Calculated properties

Compound; Symmetry; Case; Functional; Distance between the Ga-P neighbours that the load stretches most (at 12.5% tensile strain) [Å]; Distance between the Ga-P neighbours that the load stretches most (at 15% tensile strain) [Å]; Distance between the Ga-P neighbours that the load stretches most (at 17.5% tensile strain) [Å]; Distance between the Ga-P neighbours that the load stretches most (at 20% tensile strain) [Å]; Distance between the Ga-P neighbours that the load stretches most (at 22.5% tensile strain) [Å]; Distance between the Ga-P neighbours that the load stretches most (at 25% tensile strain) [Å]
GaP; F-43m, cubic; in tension along [110], other stresses relaxed; DFT (r2SCAN); 2.486; 2.516; 2.546; 2.577; 2.609; 2.636